{"compound": "SnScMg2", "space_group": "P4/mmm, #123", "method": "DFT (PBEsol)", "remark": "without LO-TO splitting", "highest Γ-point phonon frequency [cm⁻¹]": 270}
{"compound": "TiCsO6Cl", "space_group": "P312, #149", "method": "r2SCAN meta-GGA", "remark": "doubtful", "directionally averaged hole effective mass (harmonic mean) [m_e]": 3.093}
{"compound": "Hf2SnSiO8", "space_group": "Cmm2", "method": "DFT (PBEsol)", "static dielectric constant κ": 25}
{"compound": "HgZn2STe2", "space_group": "Imm2, #44", "method": "DFT (PBEsol)", "remark": "doubtful: the gap is so narrow that the bands may be inverted", "average electron effective mass [m_e]": 0.04}
{"compound": "InGd2", "space_group": "P63/mmc, #194", "method": "PBEsol+U+SOC", "magnetic moment per atom [μ_B/atom]": 5.0}
{"compound": "WTa2Ti", "space_group": "C2, #5", "method": "DFT (PBEsol)", "cell volume per atom [Å3/atom]": 17}
{"compound": "CuO", "space_group": "Pca21", "system": "on the lattice of SnO", "expt.": "unstrained CuO (C2/c): ordered moment = 0.65 μB (for Cu)", "method": "r2SCAN+rVV10", "N(E) within ~0.4 eV of E_F [states/eV per atom]": 0.380, "spin polarization around the Fermi energy [%]": -46.57, "highest zone-center phonon frequency of the computed cell [cm⁻¹]": 637.2, "largest local magnetic moment (spin contribution) [Bohr magnetons]": 0.540}
{"compound": "ordered In0.25Ga0.75As", "space_group": "Pmm2, #25", "system": "-0.5% (010) biaxial strain", "method": "DFT (PBEsol)", "cell volume per atom [Å3/atom]": 24}
{"compound": "Sr2MoWO6", "space_group": "P-1", "method": "PET-MAD-S 1.6 (machine-learned potential)", "highest zone-center phonon frequency of the computed cell [cm⁻¹]": 702.6}
{"compound": "BiAgLi2Br6", "space_group": "R3, #146", "system": "ε_biax = +3% in the (0001) plane, all other strains zero", "method": "DFT (PBEsol)", "wavenumber of the lowest-lying optical phonon at the Brillouin zone centre (negative if imaginary) [cm⁻¹]": 38.77, "mean clamped-ion dielectric constant": 4.927, "direction-averaged n(0)": 2.220, "birefringence n_∥ − n_⊥ relative to the optic axis": 0.010}
{"compound": "AgIn5", "space_group": "P4/mmm", "method": "PET-OMAD-S (machine-learned potential)", "elastic stiffness coefficient c44 [GPa]": 5.30, "ν (Hill average)": 0.435, "polycrystalline P-wave velocity [km s⁻¹]": 2.604, "v_t (polycrystal) [km s⁻¹]": 0.882, "Θ_D (elastic) [K]": 104.1}
{"compound": "SnCsH2Br", "space_group": "Cm, #8", "method": "r2SCAN meta-GGA", "formation enthalpy [eV/atom]": -0.6}